Simulation summary

DFT-r2SCAN predicts that fergusonite LaNbO4 (C2/c, monoclinic) (species: Si, start: crystal) has an energy released on reacting with solid Si of 1.26 eV per Si atom and a weight gain in the first step of silicon uptake of 4.7 %.
r2SCANh predicts that Sr3LaNb3O12 (R3) (remark: the crystal is unstable) has an energy released on reacting with solid Si of 1.84 eV per Si atom.